Simulation summary

DFT (r2SCAN) gives Co5Ni3 [Pm-3m] an atomic volume of 10.7 Å^3/atom. DFT (r2SCAN) predicts that YIn2N3 [P-3m1] has an atomic volume of 13.3 Å^3/atom. r2SCAN+rVV10 gives Na2CdOF2 [I4/mmm, tetragonal] an atomic volume of 12.3 Å^3/atom. r2SCAN+U gives FeVF7 [Imma, orthorhombic] an atomic volume of 14.3 Å^3/atom.